r2SCAN meta-GGA predicts that Au8In2Ge (space group Immm) has a field gradient Vzz (In) of -6.84 ×10²¹ V/m², a field gradient's asymmetry (In) of 0.34, a quadrupole coupling size (In) of 128 MHz, a highest NQR line (In) of 21.1 MHz, a field gradient Vzz (Ge) of 5.19 ×10²¹ V/m² and a field gradient's asymmetry (Ge) of 0.05.
r2SCAN+U predicts that Cs₂Ni₃PdF₁₂ (space group R-3m, No. 166) has a field gradient Vzz (Cs) of 0.174 ×10²¹ V/m², a field gradient's asymmetry (Cs) of 0.21, a quadrupole coupling size (Cs) of 0.014 MHz, a highest NQR line (Cs) of 0.003 MHz, a field gradient Vzz (Ni) of 7.75 ×10²¹ V/m² and a field gradient's asymmetry (Ni) of 0.13.
r2SCAN+rVV10 predicts that SrCdCl₄ (space group I4₁/a, No. 88) has a field gradient Vzz (Sr) of -0.51 ×10²¹ V/m², a field gradient's asymmetry (Sr) of 0.00, a quadrupole coupling size (Sr) of 3.73 MHz, a highest NQR line (Sr) of 0.622 MHz, a field gradient Vzz (Cd) of 4.41 ×10²¹ V/m² and a field gradient's asymmetry (Cd) of 0.00.
r2SCAN+U gives CaW(PO₄)₂ (space group C2/m, No. 12) a field gradient Vzz (P) of -3.33 ×10²¹ V/m² and a field gradient's asymmetry (P) of 0.28.
r2SCAN meta-GGA predicts that Th₂Mn₂Si₂C (space group C2/m, No. 12) has a field gradient Vzz (Th) of -15.2 ×10²¹ V/m², a field gradient's asymmetry (Th) of 0.71, a quadrupole coupling size (Th) of 1142 MHz, a highest NQR line (Th) of 317 MHz, a field gradient Vzz (Mn) of -4.71 ×10²¹ V/m² and a field gradient's asymmetry (Mn) of 0.30.
r2SCAN meta-GGA predicts that La₄Au₃O₄Cl (space group Amm2, No. 38) has a field gradient Vzz (Cl) of -0.40 ×10²¹ V/m², a field gradient's asymmetry (Cl) of 0.19, a quadrupole coupling size (Cl) of 0.799 MHz and a highest NQR line (Cl) of 0.402 MHz.
r2SCAN+rVV10 predicts that La4GeTeS2 (space group P2/m) has a field gradient Vzz (Ge) of -0.82 ×10²¹ V/m², a field gradient's asymmetry (Ge) of 0.97, a quadrupole coupling size (Ge) of 3.88 MHz, a highest NQR line (Ge) of 0.594 MHz, a field gradient Vzz (Te) of -3.36 ×10²¹ V/m² and a field gradient's asymmetry (Te) of 0.88.
r2SCAN+rVV10 gives Tl₂AgSbBr₆ (space group P2₁/c, No. 14) a field gradient Vzz (Tl) of -3.61 ×10²¹ V/m², a field gradient's asymmetry (Tl) of 0.18, a field gradient Vzz (Ag) of 1.29 ×10²¹ V/m², a field gradient's asymmetry (Ag) of 0.69, a field gradient Vzz (Sb) of 0.88 ×10²¹ V/m² and a field gradient's asymmetry (Sb) of 0.28.
r2SCAN+U predicts that Ag2NiMnO4 (space group P2/m) has a field gradient Vzz (Ni) of 4.10 ×10²¹ V/m², a field gradient's asymmetry (Ni) of 0.12, a quadrupole coupling size (Ni) of 16.0 MHz, a highest NQR line (Ni) of 8.04 MHz, a field gradient Vzz (Mn) of -4.89 ×10²¹ V/m² and a field gradient's asymmetry (Mn) of 0.71.
r2SCAN+U gives NiFeIrO6 (space group P-31c) a field gradient Vzz (Ni) of 0.53 ×10²¹ V/m², a field gradient's asymmetry (Ni) of 0.00, a quadrupole coupling size (Ni) of 2.09 MHz, a highest NQR line (Ni) of 1.05 MHz, a field gradient Vzz (Fe) of 0.83 ×10²¹ V/m² and a field gradient's asymmetry (Fe) of 0.00.
r2SCAN+rVV10 predicts that Na₄HgP₂ (space group R-3m, No. 166) has a field gradient Vzz (P) of 6.23 ×10²¹ V/m² and a field gradient's asymmetry (P) of 0.00.
r2SCAN+rVV10 predicts that Rb₂Y₂UTe₆ (space group C2/m, No. 12) has a field gradient Vzz (Rb) of -3.10 ×10²¹ V/m², a field gradient's asymmetry (Rb) of 0.03, a quadrupole coupling size (Rb) of 10.0 MHz, a highest NQR line (Rb) of 5.00 MHz, a field gradient Vzz (Y) of 0.12 ×10²¹ V/m² and a field gradient's asymmetry (Y) of 0.36.
r2SCAN+rVV10 gives K₂RaSnTe₄ (space group I-42m, No. 121) a field gradient Vzz (K) of -1.72 ×10²¹ V/m², a field gradient's asymmetry (K) of 0.48, a quadrupole coupling size (K) of 2.50 MHz, a highest NQR line (K) of 1.30 MHz, a field gradient Vzz (Ra) of -18.7 ×10²¹ V/m² and a field gradient's asymmetry (Ra) of 0.00.
r2SCAN meta-GGA gives Pd2HfSb (space group P4/mmm) a field gradient Vzz (Pd) of -7.85 ×10²¹ V/m², a field gradient's asymmetry (Pd) of 0.00, a quadrupole coupling size (Pd) of 125 MHz, a highest NQR line (Pd) of 37.6 MHz, a field gradient Vzz (Hf) of 3.67 ×10²¹ V/m² and a field gradient's asymmetry (Hf) of 0.00.
r2SCAN+rVV10 gives YCuTe₂ (space group P2/m, No. 10) a field gradient Vzz (Cu) of 1.22 ×10²¹ V/m², a field gradient's asymmetry (Cu) of 0.03, a quadrupole coupling size (Cu) of 6.47 MHz and a highest NQR line (Cu) of 3.24 MHz.
r2SCAN+rVV10 predicts that CsPuTe₂ (space group R-3m, No. 166) has a field gradient Vzz (Cs) of -9.15 ×10²¹ V/m², a field gradient's asymmetry (Cs) of 0.07, a quadrupole coupling size (Cs) of 0.759 MHz, a highest NQR line (Cs) of 0.162 MHz, a field gradient Vzz (Te) of -2.14 ×10²¹ V/m² and a field gradient's asymmetry (Te) of 0.07.
r2SCAN+rVV10 predicts that Ca₃SnI₈ (space group R-3m, No. 166) has a field gradient Vzz (Ca) of 0.19 ×10²¹ V/m², a field gradient's asymmetry (Ca) of 0.56, a quadrupole coupling size (Ca) of 0.188 MHz, a highest NQR line (Ca) of 0.039 MHz, a field gradient Vzz (Sn) of 0.34 ×10²¹ V/m² and a field gradient's asymmetry (Sn) of 0.00.
r2SCAN meta-GGA gives Sc₃ZrPt₄ (space group I4/mmm, No. 139) a field gradient Vzz (Zr) of -0.59 ×10²¹ V/m², a field gradient's asymmetry (Zr) of 0.00, a quadrupole coupling size (Zr) of 2.52 MHz and a highest NQR line (Zr) of 0.756 MHz.
r2SCAN meta-GGA predicts that Ca2MoNi3P4 (space group P-4m2) has a field gradient Vzz (Ca) of 0.18 ×10²¹ V/m², a field gradient's asymmetry (Ca) of 0.63, a quadrupole coupling size (Ca) of 0.181 MHz, a highest NQR line (Ca) of 0.037 MHz, a field gradient Vzz (Mo) of -2.09 ×10²¹ V/m² and a field gradient's asymmetry (Mo) of 0.00.
r2SCAN meta-GGA gives HfZr₂Pd₄Sb₄ (space group Pm, No. 6) a field gradient Vzz (Hf) of 11.7 ×10²¹ V/m², a field gradient's asymmetry (Hf) of 1, a quadrupole coupling size (Hf) of 951 MHz and a highest NQR line (Hf) of 182 MHz.
r2SCAN meta-GGA predicts that Sr2Ti2SbAsOF2 (space group I4mm) has a field gradient Vzz (O) of -1.20 ×10²¹ V/m², a field gradient's asymmetry (O) of 0.09, a quadrupole coupling size (O) of 0.741 MHz, a highest NQR line (O) of 0.222 MHz, a field gradient Vzz (F) of 0.81 ×10²¹ V/m² and a field gradient's asymmetry (F) of 0.24.
r2SCAN meta-GGA predicts that NaAgO (space group I4/mmm) has a field gradient Vzz (O) of -7.85 ×10²¹ V/m², a field gradient's asymmetry (O) of 0.02, a quadrupole coupling size (O) of 4.86 MHz and a highest NQR line (O) of 1.46 MHz.
r2SCAN meta-GGA predicts that BaLaAuSi₃ (space group Fmmm, No. 69) has a field gradient Vzz (Ba) of -5.13 ×10²¹ V/m², a field gradient's asymmetry (Ba) of 0.90, a quadrupole coupling size (Ba) of 29.3 MHz, a highest NQR line (Ba) of 16.5 MHz, a field gradient Vzz (La) of -1.62 ×10²¹ V/m² and a field gradient's asymmetry (La) of 0.02.
r2SCAN+U predicts that K₂Pu₂Cl₇ (space group Cmmm, No. 65) has a field gradient Vzz (K) of 1.68 ×10²¹ V/m², a field gradient's asymmetry (K) of 0.07, a quadrupole coupling size (K) of 2.45 MHz and a highest NQR line (K) of 1.23 MHz.
r2SCAN meta-GGA gives CeIrSn (space group P-62m, No. 189) a field gradient Vzz (Sn) of -6.87 ×10²¹ V/m² and a field gradient's asymmetry (Sn) of 0.82.
r2SCAN meta-GGA gives VCu5Zn4 (space group P4/mmm) a field gradient Vzz (V) of 2.40 ×10²¹ V/m², a field gradient's asymmetry (V) of 0.00, a quadrupole coupling size (V) of 3.02 MHz and a highest NQR line (V) of 0.646 MHz.
r2SCAN meta-GGA predicts that CoPtCu (space group P4/nmm, No. 129) has a field gradient Vzz (Co) of 1.77 ×10²¹ V/m², a field gradient's asymmetry (Co) of 0.00, a quadrupole coupling size (Co) of 17.9 MHz, a highest NQR line (Co) of 3.84 MHz, a field gradient Vzz (Cu) of 0.06 ×10²¹ V/m² and a field gradient's asymmetry (Cu) of 0.00.
r2SCAN meta-GGA gives Sc₂CuGa₃ (space group Fmmm, No. 69) a field gradient Vzz (Cu) of 3.20 ×10²¹ V/m², a field gradient's asymmetry (Cu) of 0.13, a quadrupole coupling size (Cu) of 17.0 MHz and a highest NQR line (Cu) of 8.54 MHz.
r2SCAN+rVV10 gives AgVP₂S₆ (space group P2/c, No. 13) a field gradient Vzz (Ag) of 3.85 ×10²¹ V/m², a field gradient's asymmetry (Ag) of 0.13, a field gradient Vzz (V) of -5.70 ×10²¹ V/m², a field gradient's asymmetry (V) of 0.40, a quadrupole coupling size (V) of 7.16 MHz and a highest NQR line (V) of 1.51 MHz.
r2SCAN meta-GGA predicts that Hf₃Pd₁₂Ga (space group P4/mmm, No. 123) has a field gradient Vzz (Ga) of 0.35 ×10²¹ V/m², a field gradient's asymmetry (Ga) of 0.00, a quadrupole coupling size (Ga) of 1.45 MHz and a highest NQR line (Ga) of 0.727 MHz.
r2SCAN meta-GGA gives Ti₈C₂N (space group C2/m, No. 12) a field gradient Vzz (C) of 1.43 ×10²¹ V/m², a field gradient's asymmetry (C) of 0.03, a field gradient Vzz (N) of -0.83 ×10²¹ V/m², a field gradient's asymmetry (N) of 0.80, a quadrupole coupling size (N) of 0.410 MHz and a highest NQR line (N) of 0.390 MHz.
r2SCAN meta-GGA gives Ca₂Ir₅Si₄ (space group Fmmm, No. 69) a field gradient Vzz (Ca) of 1.42 ×10²¹ V/m², a field gradient's asymmetry (Ca) of 0.90, a quadrupole coupling size (Ca) of 1.40 MHz, a highest NQR line (Ca) of 0.274 MHz, a field gradient Vzz (Si) of -4.33 ×10²¹ V/m² and a field gradient's asymmetry (Si) of 0.90.